Simulation summary

At the r²SCAN+rVV10 level, the etch step (*O)Si(CH3)3 + FNO(g) → (*O)SiF(CH3)2 + CH3(NO)(g) (FNO replacing CH3) on α-cristobalite SiO2(101) with 2.4 OSiMe3 and 2.4 OH per nm² (1.63 nm² cell) (remark: this method missed its lab check on barriers; a lower path may exist; a structure isn't fully relaxed) shows a reverse activation energy from the adsorbed products of 3.30 eV. At the ωB97X-D3(BJ) level, a ligand-transfer intermediate in the gas-phase reaction NbF5 + AlCl3 → NbClF4 + AlCl2F (singlet spin state, old bonds retained alongside the new) shows an interatomic distance R(Nb-F) for the bond cleaved during the reaction of 2.10 Å, a Nb-F Mayer bond order (bond broken by the reaction) of 0.36, an interatomic distance R(Al-Cl) for the bond cleaved during the reaction of 2.24 Å, an Al-Cl Mayer bond order (bond broken by the reaction) of 0.69, a Nb–Cl separation for the bond created by the reaction of 2.57 Å and a Mayer bond order of the Nb–Cl bond formed in the reaction of 0.59. At the r²SCAN level, an In atom (bonded to 5 O and 1 H; to 6 O without the defect; 2.02 Å from the defect) at an O vacancy holding one H (charge -1; as H on metal; the missing O was bonded to 2 In and 1 Ga; nearest metals In at 1.8 Å, In at 2.2 Å, Ga at 2.9 Å, Ga at 3.2 Å and Ga at 3.2 Å) in amorphous ternary oxide containing indium and gallium in a mole ratio of 2 to 1 (remark: not checked against measurements; a learned potential made the glass; it may ionize in a larger cell; metals trap two of the electrons, and in HSE06 such forms are almost never as stable as charge +1; without the cell's charged background, about 0.2 eV higher per unit of positive charge; with the core hole its sign may differ) shows an In 1s BE shift (initial state only) vs. mean In BE of the defect-free film of -0.16 eV and an initial-state In 1s core-level shift (CLS) from the same atom's binding energy in the pristine structure of 0.47 eV. According to r²SCAN+rVV10, Cu_6/graphene (minimum-energy surface-parallel geometry) (remark: the flat form may be barely stable, or a saddle; the flat form isn't level) has a d_min(Cu-Cu) in the cluster of 2.33 Å, a minimum distance to surface C atoms of 2.17 Å, a net Bader charge of the cluster of 0.30 e, a net Hirshfeld spin moment of the cluster of 0.0 μ_B and an adhesion energy relative to the free cluster frozen in its supported geometry (positive = bound) of 1.78 eV.